Y-substituted wurtzite GaN (50% cation-site substitution), relaxed lattice parameters and positions (zero stress), one Ga$_{24}$Y$_{24}$N$_{48}$ SQS, no configurational averaging by DFT (r2SCAN) (remark: not checked against measurements) => c-axis longitudinal acoustic velocity with piezoelectric stiffening 6.12 km/s